compound & space group & system & functional & remark & lowest stable charge [e] \\
\hline
tungstenite (WS$_2$) & P6$_3$/mmc & Rh$_{W}$ center & r2SCAN+rVV10 with HSE06 band edges & a charge may not be stable; a lower state may be missing & -2 \\
zinc-blende BP & F$\bar{4}$3m & Mo$_{i}$ center & r2SCAN with HSE06 band edges & a lower state may be missing & 0.00 \\
cubic ZnTe & - & Ta$_{Zn}$ center & DD-RSH-CAM & a charge may not be stable & -2 \\
monoclinic WO$_3$ & P2$_1$/c & F$_{i}$ center & HSE06 & a lower state may be missing; this method missed its lab check & -1 \\
monoclinic ScAl$_7$N$_8$ & Cm & As$_{Al}$ center, alloy with ordered site occupancy, 2a crystallographic site with 4 adjacent nitrogen atoms, 1.91 Å away on average & HSE06 & a charge may not be stable; a further charge may be stable & -4 \\
diamond-cubic Ge & Fd-3m & K on Ge's site & HSE06 & a further charge may be stable; a charge may not be stable; this method missed its lab check & -3 \\
In4AsP3 & P-43m & interstitial C, an ordered alloy & HSE06 & a lower state may be missing; this method missed its lab check & 0.00 \\
wurtzite BeO & P63mc & Ru on Be's site & r2SCAN with HSE06 band edges & a further charge may be stable & -4 \\
2H-WSe$_2$ & - & Pd$_{W}$ center & DD-RSH-CAM & a charge may not be stable & -2 \\
monoclinic HfZrO$_4$ & P2$_1$ & W$_{Zr}$ center, atomically ordered alloy & HSE06 & a charge may not be stable; the carriers may be the host's own; a further charge may be stable & -4 \\
rutile MgF$_2$ & P4$_2$/mnm & O$_{F}$ center & r2SCAN with HSE06 band edges & this method missed its lab check & -1 \\
beta-Ga$_2$O$_3$ & C2/m & F$_{i}$ center & DD-RSH-CAM & a lower state may be missing; this method missed its lab check & -1 \\
alpha-Al$_2$O$_3$ & R$\bar{3}$c & N$_{i}$ center & HSE06 & a lower state may be missing; the guest may have taken a host atom's site; a further charge may be stable; this method missed its lab check & -3 \\
molybdenite (MoS$_2$) & P6$_3$/mmc & C$_{Mo}$ center & HSE06 & a charge may not be stable & -2 \\
m-HfO$_2$ & - & Mo$_{Hf}$ center & r2SCAN with HSE06 band edges & a charge may not be stable; a further charge may be stable & -4 \\
2H-MoSe$_2$ & - & Sn$_{Mo}$ center & HSE06 & - & -2 \\
h-BN & P6$_3$/mmc & Mn$_{B}$ center & r2SCAN+rVV10 with HSE06 band edges & a further charge may be stable; a charge may not be stable; this method missed its lab check & -2 \\
α-Si$_3$N$_4$ & - & Pt$_{Si}$ center, at the 6c position, 4 × N at ⟨d⟩ = 1.74 Å & HSE06 & - & -4 \\
cubic Y$_2$O$_3$ & Ia$\bar{3}$ & N$_{i}$ center & HSE06 & a lower state may be missing; the guest may have taken a host atom's site; a further charge may be stable; this method missed its lab check & -3 \\
zinc-blende InP & F$\bar{4}$3m & Pt$_{In}$ center & DD-RSH-CAM & a charge may not be stable & -2 \\
α-As$_2$Te$_3$ & C2/m & Ge$_{As}$ center, 4i site, CN = 6 (Te), mean d = 2.87 Å & DD-RSH-CAM & this method missed its lab check & -1 \\
cubic MgO & Fm$\bar{3}$m & Re$_{Mg}$ center & r2SCAN with HSE06 band edges & - & -1 \\
cubic In$_3$AlAs$_4$ & P$\bar{4}$3m & W$_{i}$ center, atomically ordered alloy & r2SCAN+rVV10 with HSE06 band edges & a lower state may be missing & 0.00 \\
cubic C & Fd$\bar{3}$m & Cd$_{C}$ center & r2SCAN with HSE06 band edges & - & -2 \\
monoclinic As2Se3 & P21/c & O on Se's site, on the 4e site with 2 As neighbours at a mean 2.41 Å & r2SCAN+rVV10 with HSE06 band edges & a lower state may be missing; a charge may not be stable; the carriers may be the host's own; a further charge may be stable & -2 \\
zircon-type HfSiO$_4$ & - & B$_{Si}$ center & DD-RSH-CAM & this method missed its lab check & -1 \\
m-ZrO$_2$ & - & Ni$_{Zr}$ center & HSE06 & a charge may not be stable; this method missed its lab check & -3 \\
zinc-blende GaAs & - & Pt$_{Ga}$ center & HSE06 & a charge may not be stable & -2 \\
YAG (Y$_3$Al$_5$O$_{12}$) & - & Cu$_{i}$ center & DD-RSH-CAM & a lower state may be missing; a further charge may be stable; this method missed its lab check & -1 \\
monoclinic Al$_7$BN$_8$ & Cm & In$_{B}$ center, atomically ordered alloy & HSE06 & the carriers may be the host's own; a charge may not be stable & -2 \\
zinc-blende GeSi & - & Ta$_{i}$ center & DD-RSH-CAM & a lower state may be missing; this method missed its lab check & -1 \\
ferroelectric LiNbO$_3$ & R3c & Ru$_{i}$ center & DD-RSH-CAM & a lower state may be missing; a further charge may be stable; this method missed its lab check & 0.00 \\